Task: estimate the BLYP result for AlPdAg₂ (P3m1) (at 2.5 GPa).
Answer: density of states within about 0.2 eV of the Fermi level 0.359 states/eV per atom